formula & system & functional & remark & smallest-magnitude principal value of the ¹⁹³Ir hyperfine tensor [MHz] & iridium-193 hyperfine tensor eigenvalue with the second-largest absolute value [MHz] & principal value of A(¹⁹³Ir) with the largest magnitude [MHz] \\
\hline
beta-Si$_3$N$_4$ & interstitial Ir (Ir$_{i}$), charge +1, spin 1, about S6 symmetry, nucleus: Ir with 6 N at 2.46 Å and 6 Si at 2.81 Å, part of the defect and with the most spin & HSE & transition-metal guests' couplings missed their lab check; much of the isotropic part may be the PAW potential's error; the PAW potential made test molecules' isotropic parts too large; the orbital term is left out, and may be large; the isotropic part lacks core polarization; in a test radical the isotropic part was over 25% off the all-electron value & -153 & -153 & -176 \\